Computed values

Mo1 S1 Se1 Te2 W1 (P3m1) | rev-vdW-DF2 | mixing energy relative to WMoSeTe3 and WMoSeS3 in the P3m1 structure 36.62 meV/atom